Calculated properties

Crystal; Case; Functional; Remark; Result
hydroxylated α-cristobalite SiO2(101) (single silanols, 4.9 OH/nm²); band of the O-H stretch of hydrogen-bonded OH bonded to Hf and Si (one mode per cell) at the reacting site after the step Hf-O-H* + InMe3 → Hf-O-InMe2* + CH4 (earlier: HfCl4 binds at O-H and loses Cl as HCl, then H2O replaces the grafted group's Cl with OH, releasing HCl (three times)), 1.6 nm² cell; r2SCAN+rVV10; the product may have lower forms; "average length of the stretching bonds 0.973 Å; Cartesian interatomic force constant along the bond 44.2 eV/Å²; hydrogen-to-oxygen distance in the hydrogen bond 2.06 Å"
outward O diffusion at the mixed Mo/Si-terminated (110) surface of tetragonal MoSi2; 1.9 O atoms/nm², from its most stable site up to 2.15 Å deep to that on the surface; r2SCAN+rVV10 on rescaled rev-vdW-DF2 geometries; "not checked against measurements; a host atom moved far off its site"; overall electronic energy barrier (w/o ZPVE) 0.00 eV
argutite (GeO2); antimony-vacancy pair (Sb_Ge–V_Ge), charge -2, spin 1/2, about C1 symmetry, nucleus: O with 2 Ge at 1.77 to 1.78 Å, 2.94 Å from the atom with the most spin; PBEsol on HSE06 geometries; the sign means little, as η is near 1; ¹⁷O quadrupole coupling constant -6.19 MHz
amorphous phase of In-Ga-Zn-O with 3:1:2 cation stoichiometry; "Ga atom (bonded to 4 O; 3.84 Å from the defect) at an O vacancy (charge +2; the missing O was bonded to 4 In; nearest metals In at 2.3 Å, In at 2.4 Å, In at 2.5 Å, In at 2.6 Å and Ga at 3.5 Å)"; HSE06 on r2SCAN geometries; "such values missed their lab check; a learned potential made the glass"; ⁷¹Ga C_Q 17.2 MHz
Au at the Cu(111)/Ta2N(0001) coincidence interface (trigonal Ta2N, Ta-terminated); one solute atom per 0.72 nm², matched at 13:9 surface cells, rotated by 13.9°, Ta2N strained by -1.2% and -1.2%; DFT (r2SCAN); "this method missed its lab check; an idealized interface, with no sites tried inside the Ta2N; the conductor would break within itself first"; "Rice-Wang change in cleavage work per impurity atom (negative when embrittling), impurity left on the Cu side of the cleaved interface -0.48 eV; W_sep(segregated) − W_sep(clean), solute on the Cu free surface -0.11 J/m2"
bare Ta(110) surface; "band of the C-C stretch of CH bonded to two C and Ru (mixed with the bend of CH bonded to two C and Ru; the higher in wavenumber of 2 such; 2 modes per cell) at the reacting site after the step RuCp2 → Ru(C5H5)* + C5H5*, 1.2 nm² cell"; r2SCAN+rVV10; "such values missed their lab check in r2SCAN+rVV10; the product may have lower forms"; "intensity-weighted ⟨ν̃_harm⟩ 1364 cm^-1; harmonic frequency with H replaced by D 1330 cm^-1"
hydroxylated monoclinic HfO2(-111) with terminal and bridging OH densities of 2.3 and 2.3 nm⁻² respectively; "band of the rock of CH2 bonded to C and Si (mixed with the rock of CH3 bonded to C; rock of CH2 bonded to two C; the higher in wavenumber of 2 such; one mode per cell) at the reacting site after the step O-H* + Si(nPr)Cl3 → O-Si(nPr)Cl2* + HCl, 1.3 nm² cell"; r2SCAN+rVV10; the product may have lower forms; participation of the named motion in the band 34 %
fluorine-terminated m-HfO2(-111) with a F surface density of 18.3 nm⁻²; "reaction Hf* + 4 F* + 3 CH3COOH(g) → Hf vacancy + HfF(CH3COO)3(g) + 3 HF(g) at a top Hf atom (originally bonded to 6 F; already out on the surface, 6.3 Å from its lattice site), in a rebuilt form of the surface, 1.31 nm² cell"; ωB97M-V//r2SCAN+rVV10; "r2SCAN+rVV10 missed its lab check on which materials etch; the last uptake includes an O atom's return to its site; the surface has many rebuilt forms, and lower ones may exist; the surface is metastable, as it has a lower form"; energy of the overall reaction per atom removed 2.60 eV